compound  functional  remark  computed lower sheet's gap [eV]  computed upper sheet's gap [eV]
vertical GaGeTe/GaS heterostructure of monolayers  HSE06 with r²SCAN's spin-orbit shift  -  3.297  1.585
vertical ZrSe3/In2Se3-tet heterostructure of monolayers  HSE06 with r²SCAN's spin-orbit shift  -  1.504  1.222
vertical In2Se3-down/In2Se3-up heterostructure of monolayers  HSE06 with r²SCAN's spin-orbit shift  unreliable, as it has next to no gap  1.504  1.504
vertical MoSe2/SiH heterostructure of monolayers  HSE06 with r²SCAN's spin-orbit shift  -  2.907  1.795
PtSeS on HfSSe  HSE06 with r²SCAN's spin-orbit shift  -  1.411  2.111
vertical GaSe/MoSe2 heterostructure of monolayers  HSE06 with r²SCAN's spin-orbit shift  -  1.795  2.983
vertical ZrSSe/PtSe2 heterostructure of monolayers  HSE06 with r²SCAN's spin-orbit shift  -  1.741  1.376
vertical SnSe2/MoS2 heterostructure of monolayers  HSE06 with r²SCAN's spin-orbit shift  -  2.074  1.452
vertical HfSeS/ZrSeS heterostructure of monolayers  HSE06 with r²SCAN's spin-orbit shift  -  1.376  1.411
PtSTe on HfSeS  HSE06 with r²SCAN's spin-orbit shift  -  1.411  1.230
vertical phosphorene/SnSe2 heterostructure of monolayers  HSE06 with r²SCAN's spin-orbit shift  unreliable, as it has next to no gap  1.452  1.554
vertical Mo0.25W0.75Te2/MoSTe heterostructure of monolayers  HSE06 with r²SCAN's spin-orbit shift  -  1.490  1.223
In2Se3-oct on MoTe2  HSE06 with r²SCAN's spin-orbit shift  unreliable, as it has next to no gap  1.367  1.504
vertical TeO2/MoTe2 heterostructure of monolayers  HSE06 with r²SCAN's spin-orbit shift  -  1.367  3.665
MoTe2 on CdPSe3  HSE06 with r²SCAN's spin-orbit shift  -  2.368  1.367
vertical WTeS/PtSeS heterostructure of monolayers  HSE06 with r²SCAN's spin-orbit shift  -  2.111  1.649